Calculated properties

AlH(acac)* on Cu(111), acac: acetylacetonate
functional: rev-vdW-DF2
shortest Al–Cu bond length between adsorbate and surface: 2.43 Å
shortest H–Cu bond length between adsorbate and surface: 1.71 Å
longest intra-adsorbate C-C bond length: 1.49 Å
intra-adsorbate Al–O bond length: 1.82 Å
intra-adsorbate C–O bond length: 1.30 Å
intra-adsorbate Al–H bond length: 1.72 Å

Al(iPr-amd)(CH3) adsorbed on Al-terminated θ-CuAl2(001), iPr-amd: N,N'-diisopropylacetamidinate
functional: rev-vdW-DF2
shortest Al–Cu bond length between adsorbate and surface: 2.58 Å
shortest aluminum-aluminum bond from adsorbate to surface: 2.75 Å
shortest C–Al bond length between adsorbate and surface: 2.18 Å
shortest N–Al bond length between adsorbate and surface: 1.94 Å
longest Al-C bond length in the adsorbate: 2.52 Å
longest intra-adsorbate C-C bond length: 1.53 Å